1. GaN(0001) surface with 3/4 ML NH2 and 1/4 ML NH3 atop Ga, after substitution of Cl for 8.6 NH2 per nm², removal of one surface atom as GaCl3(g), 1.05 nm² supercell: RPBE//r²SCAN+rVV10 (remark: not checked against measurements; an upper bound; the polar slab has an unscreened field) minimum removal energy over the sites sampled, any ligands coming from the surface 1.70 eV
2. adsorbed Co monomer at a type-B step (triangular microfacet) on Zr(0001): transition-state theory on r²SCAN+rVV10 with PBEsol's prefactor (remark: this method missed its lab check on barriers; functionals disagree on its spin; the slab's magnetism may be an artefact) Γ_hop per path for step descent at 25 °C 1.7e-08 s⁻¹, Γ_hop per path for step descent at 100 °C 0.00020 s⁻¹, Γ_hop per path for step descent at 250 °C 8.7 s⁻¹, Γ_hop per path for step descent at 400 °C 3300 s⁻¹
3. sinoite (disilicon dinitride oxide), interstitial copper atom (Cu_i), in the lowest-lying minimum on its diffusion path: GGA-PBEsol (remark: not checked against measurements) relaxation volume in charge state 0 4.2 Å³
4. SnS2-supported HfSSe layer (Se-Hf-S upward) in AbC BaC registry, anion positions in capital letters, lowest plane first, strained to remove the lattice mismatch: rev-vdW-DF2 (remark: not checked against measurements) VBM relative to the vacuum level above -5.930 eV, energy of the conduction band bottom with the top-side vacuum level set to zero -5.473 eV